Computed values

Formula, System, Theory, Remark, Result
pristine C54 TiSi2(001), "surface Ti atom (bonded to 8 Si, and to C of the adsorbate; level with the adsorbate-free surface's top heavy atom) beside intact adsorbed pyridine, 0.64 nm⁻² coverage", PBEsol ΔSCF on r²SCAN+rVV10 geometries, "its lab check passed, but had no case like this; the thin slab distorts; the surface is metastable, as it has a lower form; its calibration, in a metal, may not carry over", "Ti 2p3/2 BE (vs. EF, one-point calibration to experiment) 453.83 eV"
bare TiN (100) substrate, "surface Ti atom (bonded to 5 N, and to O of the adsorbate; 0.1 Å below the adsorbate-free surface's top heavy atom; one of 4 alike) beside intact adsorbed Mo(CO)6, 0.86 nm⁻² coverage", RPBE ΔSCF on r²SCAN+rVV10 geometries, "its lab check passed, but had no case like this; its calibration, in a metal, may not carry over", "Ti 2p3/2 BE (vs. EF, one-point calibration to experiment) 454.92 eV"
amorphous HfO2 between TiN(001) electrodes with 5.2 more O per nm², Ti atom (bonded to 2 O at 1.91 to 1.94 Å and 5 N at 2.11 to 2.62 Å; 0.4 Å outside the electrode's outer plane) in a stack, PBEsol ΔSCF on r²SCAN geometries, "atoms' shifts narrowly missed their lab check; one small model of the interface; the stack has a lower, rebuilt form", "Ti 2p3/2 BE (vs. EF, calibrated to one measured line) 456.47 eV; Ti 2p binding energy shift relative to the average peak position in the electrode interior 0.97 eV; initial-state contribution to the Ti 2p core-level shift relative to the mean line inside the electrode 0.73 eV; Ti 2p ΔBE (screening contribution, vs. electrode-interior average) 0.24 eV"